Calculated properties

Task: estimate the PBE0-D3(BJ) result for the gas-phase reaction SiH2F2 → SiHF + HF.
Answer: ν‡ (magnitude of the imaginary frequency) 1222 cm-1, transition-state Si–H bond length for the bond being broken 1.674 angstrom, transition-state Si–F bond length for the bond being broken 1.949 angstrom and F-H separation at the saddle point for the nascent bond 1.143 angstrom

Q: What does PBE0-D3(BJ) give for the gas-phase reaction MoI3 + NH3 → MoI2(NH2) + HI?
A: The magnitude of the imaginary vibrational frequency at the first-order saddle point is 394 cm-1, the length of the N-H bond being cleaved at the first-order saddle point is 1.728 angstrom, the length of the Mo-I bond being cleaved at the first-order saddle point is 3.247 angstrom, the interatomic distance between iodine and hydrogen in the transition state, for the bond that forms is 1.705 angstrom and the interatomic distance between molybdenum and nitrogen in the transition state, for the bond that forms is 1.970 angstrom.